Computed values

* orthorhombic Al1 Sc1 Zn1 (Imma): linear response in PBEsol electron-phonon coupling λ 0.36
* tetragonal Ga1 I2 Pd5 (I4/mmm): linear response in PBEsol electron-phonon coupling λ 0.22
* Sc2ON (R-3m): linear response in PBEsol electron-phonon coupling λ 0.33
* Hf2S (P63/mmc): linear response in PBEsol electron-phonon coupling λ 0.31